[r2SCAN+rVV10//rev-vdW-DF2] reaction Ru(EtCp)(dmpd)(g) + 14 HCOOH(g) → Ru(s) + 28 CO(g) + 24 H2(g), dmpd: 2,4-dimethylpentadienyl (remark: this method missed its lab check, putting depositions too far uphill): electronic reaction energy = 38.64 eV, reaction free energy with each gas at 1 bar (200 °C) = 7.93 eV, reaction free energy with each gas at 1 bar (300 °C) = 2.83 eV, reaction free energy with each gas at 1 bar (400 °C) = -2.31 eV
[r2SCAN+rVV10] dried amorphous SiO2, with strained, exposed Si and 1.4 free OH per nm², surface Si atom (bonded to 3 O, and to F of the adsorbate; 1.5 Å below the adsorbate-free surface's top heavy atom) beside reacted SiF4 (split into F3Si (on O) and F (on Si)), coverage 0.69 per nm² (remark: one small patch, and a learned potential made the glass; the surface is metastable, as it has a lower form; other products may be lower): shortest bond length Si-O = 1.61 Å, longest bond length Si-O = 1.63 Å, bond length Si-F (to the adsorbate) = 1.57 Å
[r2SCAN] a-InGaZnO4 cooled at a rate of 3 × 10¹² K/s, Zn atom (bonded to 4 O at 1.91 to 2.01 Å) (the lower in coupling of 2 such), pristine, quenched model 8 (remark: such values missed their lab check; a learned potential made the glass): quadrupole coupling C_Q of ⁶⁷Zn = -18.2 MHz, field-gradient asymmetry η = 0.76
[HSE06] magnesium oxide (Fm-3m, No. 225), O_i defect, charge -1, spin 1/2, about D3d symmetry, nucleus: O with 6 Mg at 2.00 to 2.25 Å, 2.47 Å from the atom with the most spin, mean of 6 alike (remark: this charge is never the stable one): principal ¹⁷O hyperfine value (smallest in size) = -5.34 MHz, principal ¹⁷O hyperfine value (middle in size) = -5.38 MHz, principal ¹⁷O hyperfine value (largest in size) = -12.6 MHz, core-polarization part of the isotropic ¹⁷O hyperfine coupling = 1.64 MHz